## distorted cubic TaN(100), bare, reaction Ru(dmbd)(CO)3 → RuC9H10O3* (in which its C bonds to the surface's N; Ru(dmbd)(CO)3 = tricarbonyl(2,3-dimethylbutadiene)ruthenium), slab cell with a surface area of 1.54 nm²
r2SCAN+rVV10 results
remark: this method missed its lab check on barriers; a structure isn't fully relaxed; includes a rearrangement of the surface; its electronic state is in doubt; the adsorbed molecule has a nearly broken bond; the ideal slab's distortion is peculiar to this cell
energy barrier with respect to the adsorbed state: 1.61 eV

## clean W(110) surface, reaction MoO2Cl2 → MoO2Cl2* (between the inhibitors) at a full inhibitor layer of ethanol (bound by EtOH → C2H5O* + ½ H2; 6.7 per nm²), less one molecule per cell,, slab cell with a surface area of 1.48 nm²
r2SCAN+rVV10 results
remark: not checked against measurements; the adsorbed precursor is ionized, so this holds only at about one per cell; the inhibitors move aside, over an unknown barrier; the reference layer relaxed to a lower form; the top may be a constrained point on the way into the layer
energy barrier with respect to the adsorbed state: 0.28 eV